Task: estimate the DFT-r2SCAN result for La_Al point defect close to the interface of amorphous Al2O3 on amorphous InGaZnO4 (depth in a-Al2O3 = 1.1 Å, relative to interface 1) (remark: one site in one model; shallow levels aren't counted; includes a wider rearrangement of the stack).
Answer: stable charge state across the a-InGaZnO4 band gap 0.00 e

Q: What does DFT-r2SCAN give for a regular Ga atom (as a self-trapping site) near the interface of amorphous SiO2 on amorphous InGaZnO4 (distance to interface 1 = 5.4 Å, in a-InGaZnO4, O coordination number 4) (remark: one site in one model; shallow levels aren't counted)?
A: The stable charge state across the a-InGaZnO4 band gap is 0.00 e.

Q: What does TASK give for Ge_Ga point defect close to the interface of amorphous HfO2 on amorphous InGaZnO4 (depth in a-InGaZnO4 = 2.9 Å, relative to interface 1) (remark: one site in one model; shallow levels aren't counted)?
A: The stable charge state across the a-InGaZnO4 band gap is 1 e.